Calculated properties

With PBEsol, we obtain for tetragonal ZnPt3 in I4/mmm an electronic density of states near the Fermi level (within about 0.2 eV) of 1.135 states/eV per atom, a mean Fermi velocity ⟨vF⟩ of 2.606 10⁵ m/s, a ħω_p (directional average) of 4.541 eV, an intraband plasma frequency ωp (E ∥ ab) of 4.663 eV, a ρ0λ averaged over transport directions of 9.419 10⁻¹⁶ Ω m² and a bulk resistivity × MFP, basal plane of 8.102 10⁻¹⁶ Ω m². Calculations on tetragonal AgZr2Mg2 in I4/mmm with r2SCAN yield an electronic density of states near the Fermi level (within about 0.2 eV) of 0.584 states/eV per atom.